1. tetragonal FeCuGa2 (P4/mmm), uniaxially strained by +1.2% along [001]: DFT (PBEsol) DOS near E_F (about ±0.2 eV) 0.563 states/eV per atom, average v_F 4.037 10⁵ m/s, spin polarisation in the vicinity of the Fermi level -38.69 %, largest on-site spin moment 1.612 μB, magnetocrystalline anisotropy K per atom (K > 0 for an easy axis) 0.059 meV per atom, MAE per unit volume (positive for easy-axis anisotropy) 0.752 MJ/m³
2. rhombohedral V6NO (R-3): DFT (PBEsol) (remark: doubtful: the cell is unstable against strain in DFT) elastic stiffness c11 252.0 GPa, elastic stiffness c12 268.2 GPa, elastic stiffness c13 166.2 GPa, elastic stiffness c33 386.3 GPa, elastic stiffness c44 -30.92 GPa
3. tetragonal Y5CSe4 (I4/m): MACE-MPA-0 (machine-learned potential) average volume per atom 22.8 Å3/atom
4. trigonal In3HfRh8 (P3m1): DFT (PBEsol) heat of formation -0.23 eV atom⁻¹